First-principles data

CsRbSn2O3 (space group R-3m) by HSE06 -> volume 25.4 Å³ per atom